Computed values

pristine monoclinic HfO$_2$(-111), C atom (in C6H4N3; bonded to H and 2 C; one of 4 alike) of reacted benzotriazole (split into C6H4N3 (on Hf) and H (on O)), surface concentration Γ = 0.76 nm⁻²
functional: r2SCAN ΔSCF on r2SCAN+rVV10 geometries
remark: not checked against measurements; other products may be lower
core-level C 1s binding-energy shift (relative to C bonded to H and 2 C in gaseous benzotriazole, a mean over 4 such atoms): -0.85 eV
initial-state part of the C 1s shift (relative to C bonded to H and 2 C in gaseous benzotriazole, a mean over 4 such atoms): 0.21 eV
final-state (screening) part of the C 1s shift (relative to C bonded to H and 2 C in gaseous benzotriazole, a mean over 4 such atoms): -1.06 eV